compound; space group; system; theory; remark; result
cubic MgCd3S4; P-43m; point defect Cd(S); r²SCAN+rVV10 with HSE06 band edges; further charges may be stable; "(2+/0) level relative to the valence band maximum 1.87 eV; (2+/0) level's depth below the conduction band minimum 0.82 eV"
(100)-oriented tetragonal CoPdP surface; P4/nmm; CoPdP termination above CoPdP; r²SCAN; -; surface energy per unit area 1.8 J m-2
D03 Ta3W; Fm-3m; Zr in dilute solid solution; r²SCAN; "it replaces W; with a chemical potential of -0.21 eV for the replaced atom"; enthalpy of solution from the pure element 0.60 eV
Sc5HfN4; C2/m; (100) surface, ending in Sc2N over ScHfN2; r²SCAN; -; average surface stress (f_xx + f_yy)/2 (positive in tension) 1.8 N/m
rock-salt BaS; Fm-3m; point defect N(S); HSE06; further charges may be stable; "(2+/0) level relative to the valence band maximum 1.20 eV; (2+/0) level's depth below the conduction band minimum 1.92 eV; (0/-) level relative to the valence band maximum 2.16 eV; (0/-) level's depth below the conduction band minimum 0.95 eV"
Bi2Se3; P21/m; (10-1) surface, ending in Se over Se and Bi; r²SCAN+rVV10; -; surface energy per unit area 0.3 J m-2
double perovskite Ba2ScTaO6; Fm-3m; K on Ba's site, in the growth that favours it most; r²SCAN with HSE06 band edges; further charges may be stable; E_form at the VBM (q = -1) 1.78 eV
(021)-oriented orthorhombic MnSc2TeO8 surface; Cmmm; a half-occupied layer of TeO2 termination above O; r²SCAN+U; -; surface energy per unit area 1.3 J m-2
Ti2Al0.25Sn0.75C; P6_3/mmc; configurationally random alloy; r²SCAN; -; "average titanium–aluminum nearest-neighbour (NN) separation 2.92 Å; average titanium–tin nearest-neighbour (NN) separation 2.94 Å; average first-neighbour Al–Al interatomic distance 3.05 Å; average aluminum–tin nearest-neighbour (NN) separation 3.10 Å; average first-neighbour Sn–Sn interatomic distance 3.16 Å"
tetragonal YPd2Ge2; I4/mmm; S in dilute solid solution; r²SCAN; "it replaces Ge; with a chemical potential of -0.35 eV for the replaced atom"; enthalpy of solution from the pure element -0.38 eV
BN; F-43m; Co migration by the interstitial mechanism, zinc-blende, charge +1, unpaired electrons: 2; r²SCAN; -; 3D migration barrier 1.45 eV
monoclinic HfI4; C2/c; point defect Ho(Hf); r²SCAN+rVV10 with HSE06 band edges; further charges may be stable; "number of unpaired electrons outside 4f shells in charge state 0 1; number of unpaired electrons outside 4f shells in charge state -1 0.00"
CuZn2InSe4; I-42m; Cu on Zn's site, in the growth that favours it most; r²SCAN with HSE06 band edges; -; "E_form at the VBM (q = 0) 0.18 eV; E_form at the VBM (q = -1) 0.86 eV"
monoclinic SrBiO3; P2_1/c; point defect V(O), 4e site (0.23, 0.69, 0.45); r²SCAN with HSE06 band edges; further charges may be stable; "(2+/0) level relative to the valence band maximum 0.56 eV; (2+/0) level's depth below the conduction band minimum 0.64 eV; (0/2-) level relative to the valence band maximum 1.15 eV; (0/2-) level's depth below the conduction band minimum 0.04 eV"
PrNi2Ge2; I4/mmm; (103) surface, ending in Ni over Ge; r²SCAN; -; average surface stress (f_xx + f_yy)/2 (positive in tension) 0.1 N/m
TlBiTe2; R-3m; (10-14) surface, ending in Te over TlBi, from the bulk band edges; r²SCAN+rVV10; -; VBM depth below vacuum 4.7 eV